1. Tl<sub>3</sub>La<sub>3</sub>NpS<sub>8</sub> in R-3m: r2SCAN+rVV10 E<sub>f</sub> -1.7 eV atom⁻¹